| formula | space group | case | measured | method | remark | result |
|---|---|---|---|---|---|---|
| RuW2NbO8 | No. 65 | at 9 GPa | - | PBEsol | - | maximum distance from Ru to its first-shell neighbors 2.025 Å; relative volume change -2.922 % |
| berlinite (AlPO4) | P3121 | -0.8% biaxial strain in the (0001) plane | unstrained AlPO4 (phase not stated): optical gap 8.1 eV | PBE0@PBE | - | calculated electronic band gap 8.4 eV |
| GeSiS4 | I-4 | +3.6% uniaxial strain along [110] | - | PBE | - | V/N 25 Å³ per atom |
| VFeN2 | No. 115 | -3% uniaxial strain along [100] | - | PBEsol | - | N(E) within ~0.2 eV of E_F 0.799 states/eV per atom; mean Fermi velocity ⟨v_F⟩ 2.245 10⁵ m/s; spin polarization ratio near the Fermi energy -2.62 %; maximum local spin moment 0.231 Bohr magnetons; energy relative to the unstrained structure 4.940 meV atom⁻¹; σ (uniaxial, tension positive) -5.038 GPa |
| Ni4GeSi3 | No. 6 | - | - | GFN1-xTB (tight binding) | doubtful: it relaxed to a cell whose proportions differ from the given one's by over 8% | bulk modulus B_0 90 GPa |
| Y2ZrNb | Pmm2 | - | - | PET-MAD-S 1.6 (machine-learned potential) | doubtful: it relaxed to a cell whose proportions differ from the given one's by over 8% | E_f 0.3 eV atom⁻¹ |
| tungsten diselenide | - | nanosheet, +0.5% biaxial strain in its plane | - | r2SCAN | - | m_e* 0.31 mₑ |
| IrNiSi2 | Pmn21 | - | - | WC | - | N(E) within ~0.2 eV of E_F 0.176 states/eV per atom |